Simulation summary

RaSrSTe in R3m, on the lattice of BaSrSTe / MS1 / directionally averaged hole effective mass (harmonic mean): 0.536 m₀
Ca3Bi3As2PS3 in Cm / r²SCAN+D3(BJ) / E_form: -1.12 eV atom⁻¹
Zr2TiAg3 in P4/mmm, on the lattice of Zr2TiZn3 / PBEsol+DMFT / calculated VBM–CBM gap: 0.00 eV
Eu2H3I in P-3m1 / M06-SX / calculated VBM–CBM gap: 1.62 eV